formula  space group  case  theory  remark  result
In<sub>3</sub>P<sub>2</sub>As  No. 156  -0.5% isotropic strain within the (0001) plane  r2SCAN  -  out-of-plane strain normal to (0001) 0.288 %
GeSn2S3Se3  -  sheet  LDA  doubtful  electron affinity (EA) 5.7 eV
AlInGa2Sb4  Pm  -  PBEsol  -  computed band gap 0.0 eV
cesium hexafluoroarsenate  No. 148  -  PBE  doubtful; without LO-TO splitting  highest phonon wavenumber at q = 0 (without LO–TO splitting) 637 cm⁻¹
RuNbO<sub>4</sub>  No. 65  at 15 gigapascals  LAK  -  net spin moment 0.2 μB per atom
SnGe  No. 160  -1.6% isotropic strain within the (0001) plane  PBEsol  -  V/N 28 Å³ per atom
SiGe<sub>5</sub>N<sub>8</sub>  No. 6  +0.5% isotropic strain within the (001) plane  vdW-DF2  -  electron band mass 0.30 mₑ
Ti<sub>2</sub>Pt<sub>2</sub>S<sub>7</sub>Se  No. 8  -  revPBE  doubtful: it includes the strain energy of another functional's geometry  ΔE<sub>f</sub> -0.7 eV atom⁻¹